{"formula": "Ca3Hg2P4", "sg": "C2/m", "xc": "hybrid DFT (HSE06)", "theoretical energy band gap [eV]": 0.22}
{"formula": "ZrVS4", "sg": "Pc", "case": "(010) slab, 12.0 Å thick film", "xc": "HSE03", "remark": "doubtful", "theoretical energy band gap [eV]": 0.35}
{"formula": "HfPdSb", "sg": "Pnma", "case": "(010) slab, 8.7 Å thick film", "xc": "hybrid DFT (HSE06)", "theoretical energy band gap [eV]": 0.00}
{"formula": "PdNiCu4", "sg": "P4/mmm", "xc": "hybrid DFT (HSE06)", "theoretical energy band gap [eV]": 0.00}
{"formula": "Mg2Ir3Zn3", "sg": "Amm2", "case": "(010) slab, 11.8 Å thick film", "xc": "DFT (r2SCAN)", "theoretical energy band gap [eV]": 0.00}
{"formula": "YIr4Ga6", "sg": "I-42m", "case": "(001) slab, 9.2 Å thick film", "xc": "hybrid DFT (HSE06)", "theoretical energy band gap [eV]": 0.00}
{"formula": "SrCo2P4", "sg": "I4/mmm", "xc": "DFT (LDA)", "theoretical energy band gap [eV]": 0.00}
{"formula": "TlF (thallous fluoride)", "sg": "Pbcm", "case": "two-dimensional crystal, 1L", "xc": "HSE06@PBE", "theoretical energy band gap [eV]": 4.45}
{"formula": "Al2AsSb", "sg": "Pmc21", "case": "(010) surface, 7.2 Å film", "xc": "hybrid DFT (HSE06)", "theoretical energy band gap [eV]": 1.30}
{"formula": "Zr3NbN3", "sg": "Cmcm", "xc": "hybrid DFT (HSE06)", "theoretical energy band gap [eV]": 0.00}
{"formula": "TiZr2Ga2", "sg": "P4/mbm", "xc": "DFT (LDA)", "theoretical energy band gap [eV]": 0.00}
{"formula": "InGa4P4Sb", "sg": "Cm", "xc": "hybrid DFT (HSE06)", "theoretical energy band gap [eV]": 1.42}